First-principles data

Compound & Case & Theory & Remark & Segregation energy from the same defect in bulk IrAl (negative if bound) [eV] \\
\hline
diffusion of interstitial Ir along the Σ3(112)[1-10] symmetric tilt grain boundary of IrAl with the CsCl structure & - & PBEsol & not checked against measurements & -2.70 \\
diffusion of the Ir self-interstitial along the coincidence interface of IrAl(110) with Ta-terminated WC-type TaN(0001) & matched at 9:16 surface cells, rotated by 5.9°, TaN strained by -0.4% and -4.2% & r2SCAN & this method missed its lab check; an idealized interface & -3.89 \\
diffusion of the Al vacancy along the metastable form of the coincidence interface of IrAl(110) with O-terminated α-quartz SiO2(0001) & 10:6 coincidence cell, rotation angle 0°, SiO$_{2}$ strained by 1.4% and -0.6% & RPBE & the same calculation in r2SCAN missed its lab check; an idealized interface; the clean interface may be only metastable & 0.77 \\